We ran HSE06 on SrSb₂ (space group P2₁/m) and found that its calculated E_g is 0.0 eV.